compound	space group	functional	result
AlTiZr	Cmcm, #63	DFT-r2SCAN	average Bader volume per Zr atom 18.9 Å3; average Bader volume per Ti atom 14.6 Å3; average Bader volume per Al atom 22.6 Å3
AsCoTa4	P4/mcc, #124	DFT-r2SCAN	average Bader volume per Ta atom 16.2 Å3; average Bader volume per Co atom 14.0 Å3; average Bader volume per As atom 17.9 Å3
FrAgPaS3	Cmcm	r2SCAN+rVV10	average Bader volume per Fr atom 40.5 Å3; average Bader volume per Ag atom 19.6 Å3; average Bader volume per Pa atom 20.2 Å3; average Bader volume per S atom 30.0 Å3
Ti6C2ON3	C2/m	DFT-r2SCAN	average Bader volume per Ti atom 7.9 Å3; average Bader volume per C atom 12.2 Å3; average Bader volume per O atom 11.0 Å3; average Bader volume per N atom 11.5 Å3
CoGa5Li	P4/mmm, #123	DFT-r2SCAN	average Bader volume per Li atom 3.4 Å3; average Bader volume per Co atom 14.0 Å3; average Bader volume per Ga atom 17.7 Å3
Sr2MnSbSe5	Cmc21	r2SCAN+rVV10	average Bader volume per Sr atom 19.2 Å3; average Bader volume per Mn atom 13.6 Å3; average Bader volume per Sb atom 22.5 Å3; average Bader volume per Se atom 33.0 Å3
Pt2Rh3V	Cmmm, #65	DFT-r2SCAN	average Bader volume per V atom 8.9 Å3; average Bader volume per Rh atom 14.5 Å3; average Bader volume per Pt atom 16.2 Å3
Ba4SnTe5	I4/mmm, #139	r2SCAN+rVV10	average Bader volume per Ba atom 29.2 Å3; average Bader volume per Sn atom 30.9 Å3; average Bader volume per Te atom 52.8 Å3
AgGaLaSc	F-43m, #216	DFT-r2SCAN	average Bader volume per La atom 22.9 Å3; average Bader volume per Sc atom 14.2 Å3; average Bader volume per Ag atom 27.9 Å3; average Bader volume per Ga atom 30.0 Å3
MgNi3Si2	P6/mmm	DFT-r2SCAN	average Bader volume per Mg atom 6.0 Å3; average Bader volume per Ni atom 14.4 Å3; average Bader volume per Si atom 13.7 Å3
Sc4AuSiN	Cmcm	DFT-r2SCAN	average Bader volume per Sc atom 11.3 Å3; average Bader volume per Au atom 35.7 Å3; average Bader volume per Si atom 33.8 Å3; average Bader volume per N atom 13.5 Å3
AlBaMgSr	F-43m, #216	DFT-r2SCAN	average Bader volume per Ba atom 32.3 Å3; average Bader volume per Sr atom 24.1 Å3; average Bader volume per Mg atom 37.0 Å3; average Bader volume per Al atom 49.8 Å3
Cu4NiSc5	P4/mmm, #123	DFT-r2SCAN	average Bader volume per Sc atom 11.4 Å3; average Bader volume per Ni atom 21.4 Å3; average Bader volume per Cu atom 22.0 Å3
Rh5ZnB2	Immm	DFT-r2SCAN	average Bader volume per Rh atom 14.6 Å3; average Bader volume per Zn atom 11.8 Å3; average Bader volume per B atom 6.2 Å3
Ba2CaGe4Ir4	Cmcm, #63	DFT-r2SCAN	average Bader volume per Ba atom 26.4 Å3; average Bader volume per Ca atom 14.3 Å3; average Bader volume per Ir atom 24.1 Å3; average Bader volume per Ge atom 18.7 Å3
PZr2	Pnma, #62	DFT-r2SCAN	average Bader volume per Zr atom 16.9 Å3; average Bader volume per P atom 22.4 Å3